Simulation summary

1. Co₆Fe₄NiPt (Fmm2, No. 42): DFT (PBE) (remark: doubtful: it includes the strain energy of another functional's geometry) ΔH_mix relative to Co₃Fe₂Ni (Pmm2) and Co₃Fe₂Pt (Pmm2) -4.341 meV/atom